With r²SCAN, we obtain for HfPtGe in #62 (at the lattice parameters of WPtGe) a density of states within about 0.4 eV of the Fermi level of 0.279 states/eV per atom, a shear modulus (Hill average) of 103.2 GPa, a Young's modulus (Hill average) of 276.2 GPa, a Poisson's ratio (Hill average) of 0.339, a longitudinal speed of sound in a polycrystal of 5.102 km/s and a transverse speed of sound in a polycrystal of 2.520 km/s.
With HSE06, we obtain for BaMg2 in #15 a density of states within about 0.4 eV of the Fermi level of 0.765 states/eV per atom.
With WC, we obtain for Ru4NiCu3Al8 in Amm2 (+1% biaxial strain in the (010) plane) a density of states within about 0.4 eV of the Fermi level of 0.351 states/eV per atom.
Calculations on Ta4MoSSe9 in R3m (+2.4% biaxial strain in the (0001) plane) with r²SCAN yield a density of states within about 0.4 eV of the Fermi level of 0.536 states/eV per atom.
Calculations on NbMoTe4 in P-3m1 (+2% biaxial strain in the (0001) plane) with rev-vdW-DF2 yield a density of states within about 0.4 eV of the Fermi level of 0.464 states/eV per atom and a mean in-plane stress, positive in tension of 2.537 GPa.
Calculations on La5Zn2Sn in #140 with HSE06 yield a density of states within about 0.4 eV of the Fermi level of 0.895 states/eV per atom.
Calculations on Sn5S6Te4 in #156 with HSE06+D3(BJ) yield a density of states within about 0.4 eV of the Fermi level of 0.164 states/eV per atom.
With r2SCAN+rVV10, we obtain for delta-dinickel silicide ([010] axis strained uniaxially by +1%) a density of states within about 0.4 eV of the Fermi level of 0.399 states/eV per atom, an energy relative to the unstrained cell of 0.885 meV/atom and a uniaxial stress, positive in tension of 2.556 GPa.